DFT results

[DFT-LDA] BSi2As (I-42d): energy of formation = -0.06 eV/atom
[SCAN+rVV10] ZrZnAl2 (P4/mmm): density of states within about 0.2 eV of the Fermi level = 0.241 states/eV per atom
[PET-MAD-S 1.6 (machine-learned potential)] InAl3P3Sb (Pmm2): bulk modulus = 67 GPa
[GGA-PBEsol] NaLa2FeO6 (R-3): shear modulus (Hill average) = 40.02 GPa, Young's modulus (Hill average) = 107.3 GPa, elastic constant C11 = 182.1 GPa, elastic constant C12 = 70.57 GPa, elastic constant C13 = 73.74 GPa, elastic constant C33 = 209.2 GPa